First-principles data

GGA-PBE run on TaVN(100) in P4/nmm, #129, 7.7 Å slab finished: surface energy = 2.99 J/m²
LDA run on RuPd₂NiGe₂(100) in P4/nmm, #129, 5.5 Å slab (remark: doubtful: it includes the strain energy of another functional's geometry) finished: surface energy = 1.73 J/m²
GGA-PBE run on TiAlO₃(11-20) in R-3, #148, 9.9 Å slab finished: surface energy = 1.33 J/m²
MACE-MPA-0 (machine-learned potential) run on TaNbN(11-20) in P3m1, #156, 7.8 Å slab finished: surface energy = 2.34 J/m²
GGA-PBEsol run on Heusler MnRh₂Ge(110), 6.4 Å slab finished: surface energy = 1.66 J/m²
LDA run on cubic CsO₄Cl(001), 4.0 Å slab (remark: doubtful: it includes the strain energy of another functional's geometry) finished: surface energy = 0.12 J/m²
MACE-MPA-0 (machine-learned potential) run on ordered W₀.₅Mo₀.₅N(100) in Imm2, #44, 7.2 Å slab finished: surface energy = 2.14 J/m²
r²SCAN run on AlB2-type ZrB2 in P6/mmm, (11-20) surface, 6.3 Å film (remark: doubtful: it includes the strain energy of another functional's geometry) finished: surface energy = 3.48 J/m²
rev-vdW-DF2 run on fcc titanium(110), 8.6 Å slab (remark: doubtful: it includes the strain energy of another functional's geometry) finished: surface energy = 2.06 J/m² [expt.: Ti (phase not stated): mean surface energy 1.7 J/m² (high temperature, printed temperature unit doubtful)]
PET-OMAD-S (machine-learned potential) run on wurtzite indium(III) nitride(10-10), 9.2 Å slab finished: surface energy = 1.32 J/m²
GGA-PBEsol run on PbCdTe₂(11-20) in R-3m, #166, 4.4 Å slab finished: surface energy = 0.20 J/m²
LDA run on Ga5P2As3 in R3m, (11-20) surface, 4.0 Å film (remark: doubtful: it includes the strain energy of another functional's geometry) finished: surface energy = 0.68 J/m²
r²SCAN run on HfNbC₂(10-10) in R-3m, #166, 4.6 Å slab (remark: doubtful: it includes the strain energy of another functional's geometry) finished: surface energy = 4.00 J/m²
GGA-PBE run on HfTiO4 in P21, (001) surface, 5.0 Å film (remark: doubtful: it includes the strain energy of another functional's geometry) finished: surface energy = 2.42 J/m²
GGA-PBEsol run on Si₂CGe(11-20) in P3m1, #156, 8.6 Å slab finished: surface energy = 0.37 J/m²
EAM (force field) run on AgCu₂(10-10) in P-3m1, #164, 7.0 Å slab finished: surface energy = 1.14 J/m²